Simulation summary

At the LDA level, InC (#194) shows a lowest zone-centre optic mode frequency (negative when imaginary) of 59.18 cm^-1.

At the PBE+U level, LiMnRuO4 (Imma) shows a formation energy from the elements of -1.85 eV atom⁻¹.